Calculated properties

We ran RPBE on a sheet of VSSe in P3m1 (3 layers) and found that its work function is 4.80 eV.